r2SCAN+D4 gives C9N3Cl3 [C2] a magnetic moment of 0.00 μB/atom.